| Formula | Symmetry | Case | Theory | Remark | Largest spin moment on one atom [μB] |
|---|---|---|---|---|---|
| triclinic Li3IrO4 | P-1 | - | PBEsol | - | 0.800 |
| Rb2CoO3 | Cmce | (110) surface, 7.8 Å film | r2SCAN | not the ground state | 2.722 |